Calculated properties

Formula & Symmetry & System & Functional & Remark & Surface energy per unit area [J/m²] \\
\hline
orthorhombic Al2Mg & Cmmm, no. 65 & (010) face, 12.6 Å film & DFT-LDA & doubtful: it includes the strain energy of another functional's geometry & 0.9 \\
BaFe2S4 & I4/m & (100) surface, 7.3 Å film & RPBE & doubtful: it includes the strain energy of another functional's geometry & 0.0 \\
orthorhombic chromium arsenide & - & (010) face, 7.2 Å film & PET-OMat-S (machine-learned potential) & - & 1.3 \\
C11b Ni2Ta & - & (110) face, 11.2 Å film & WC & doubtful: it includes the strain energy of another functional's geometry & 2.4 \\